| Compound | Space group | Case | Theory | Remark | Result |
|---|---|---|---|---|---|
| CaMo2S3 | No. 2 | - | DFT (r2SCAN) | - | E_form -1.23 eV/atom |
| RbKBeSiSe4 | No. 22 | - | r2SCAN+rVV10 | - | density 3.59 g/cm³; energy above the convex hull of competing phases 3 meV/atom; crystal binding energy relative to isolated atoms 3.75 eV/atom |
| BaCa3Mg8N8 | No. 164 | - | DFT (r2SCAN) | - | E_form -0.89 eV/atom |
| Zr6Pd16Ga7 | Fm-3m | (100) surface | DFT (r2SCAN) | - | surface energy γ 1.69 J/m² |
| CuReO4 | Pnma | - | DFT (r2SCAN) | - | minimum site-exchange energy of two unlike atoms 5.60 eV |
| Ba4LaAsS4 | No. 87 | - | HSE06+D3 | - | magnetic moment per atom 0.00 μ_B/atom |
| KLiBaCaH6 | No. 216 | - | DFT (r2SCAN) | - | volume per atom 15.0 Å³ per atom |
| Sc2Co2In | No. 127 | - | DFT (r2SCAN) | - | volume per atom 17.4 Å³ per atom |
| PbO2 | No. 62 | - | DFT (r2SCAN) | - | rigidity modulus 36 GPa; Young's modulus 88 GPa |
| TiV2Tc2 | R-3m | - | DFT (r2SCAN) | - | largest atomic magnetic moment 1.30 μ_B; magnetization 0.00 T; abs((N_↑ − N_↓)/(N_↑ + N_↓)) at E_F 0.00 %; energy advantage of parallel spin alignment over the best alternative arrangement -47 meV per magnetic atom |
| ErZn2 | No. 74 | - | DFT (r2SCAN) | - | compression modulus 78 GPa |
| La4Ta2O11 | No. 86 | - | DFT (r2SCAN) | - | rigidity modulus 41 GPa; Young's modulus 110 GPa |
| BaSc6In7Te14 | R-3 | - | r2SCAN+rVV10 | - | volume per atom 31.1 Å³ per atom |
| YInAl2O6 | No. 26 | - | DFT (r2SCAN) | - | rigidity modulus 117 GPa; Young's modulus 297 GPa |
| K3Gd3O5NH | No. 36 | - | DFT (r2SCAN) | - | rigidity modulus 45 GPa; Young's modulus 113 GPa |
| Zr6Co5As7 | No. 156 | - | DFT (r2SCAN) | - | magnetic moment per atom 0.00 μ_B/atom |
| SeS3 | No. 4 | - | hybrid DFT (HSE06) | - | calculated E_gap 2.59 eV |
| BeSnP2 | No. 33 | - | r2SCAN+rVV10 | - | compression modulus 81 GPa |
| KNbO2 | No. 160 | - | DFT (r2SCAN) | no self-trapped carrier was found | self-trapping energy of the electron polaron 0.00 eV |
| MgMo2O4 | No. 227 | (311) face | r2SCAN+U | may be polar | surface energy γ 1.79 J/m² |
| Rb12Zn17GeS24 | No. 5 | - | DFT (r2SCAN) | - | high-frequency dielectric constant ε_∞ (r2SCAN) 4.27 |
| ScAlO3 | No. 161 | (11-20) face, against: SiC | HSE06, as a correction to r2SCAN | - | IP_HSE06 8.03 eV; HSE06 electron affinity 1.38 eV |
| CuSc3O6 | No. 148 | - | DFT (r2SCAN) | - | volume per atom 11.3 Å³ per atom |
| DyHCl | No. 129 | - | DFT (r2SCAN) | - | volume per atom 17.2 Å³ per atom |